Calculated properties

Formula	Case	Method	Result
A15 Nb3Bi	-	PBEsol + spin-orbit coupling	rms Fermi velocity 0.32 ×10⁶ m/s; Allen–Dynes logarithmically averaged phonon energy 18 meV; Allen–Dynes root-mean-square phonon frequency ω_2 20 meV; product λ⟨ω²⟩ of electron-phonon coupling strength and mean-square phonon energy 170 meV²; phonon energy ħω where cumulative λ(ω) reaches λ/2 20 meV; ħω_max 29 meV
double perovskite La2MgPtO6	T/K = 300	r2SCAN meta-GGA	phonon frequency below which 50% of the heat is carried 50 cm⁻¹; phonon frequency below which 90% of the heat is carried 132 cm⁻¹